DFT results

[PET-OMAD-S (machine-learned potential)] Al2Ga5InP8 (R3m, no. 160): shear modulus (Hill average) = 41.53 GPa, Young's modulus (Hill average) = 105.6 GPa, elastic constant C11 = 140.0 GPa, elastic constant C12 = 49.13 GPa, elastic constant C13 = 40.57 GPa, elastic constant C33 = 153.4 GPa
[GGA-PBEsol] HgZnS2 (Pmn21): shear modulus (Hill average) = 23.56 GPa, Young's modulus (Hill average) = 63.34 GPa, Poisson's ratio (Hill average) = 0.344, longitudinal speed of sound in a polycrystal = 3.990 km/s, transverse speed of sound in a polycrystal = 1.945 km/s
[PET-OMat-S (machine-learned potential)] C2LaTa (R-3m, no. 166): shear modulus (Hill average) = 110.7 GPa, Young's modulus (Hill average) = 274.6 GPa, elastic constant C11 = 295.5 GPa, elastic constant C12 = 88.33 GPa, elastic constant C13 = 115.1 GPa, elastic constant C33 = 378.3 GPa
[PET-MAD-S 1.6 (machine-learned potential)] K2CaMgF6 (Fm-3m): shear modulus (Hill average) = 31.80 GPa, Young's modulus (Hill average) = 81.80 GPa, elastic constant C11 = 134.8 GPa, elastic constant C12 = 28.15 GPa, elastic constant C44 = 22.20 GPa, Poisson's ratio (Hill average) = 0.286